crystal, case, theory, remark, energy change on reactive adsorption of the gas-phase molecule (negative if exothermic) [eV]
NF3 on 2×1-reconstructed Si0.5Ge0.5(100) with both atoms of each dimer capped by one H, "coverage 0.82 per nm², reacted: split into NF2 (on Ge) and F (on Si), 1 F-N bond opened", RPBE-D3//r2SCAN+rVV10, not checked against measurements; one random arrangement of the alloy; other products may be lower, -2.62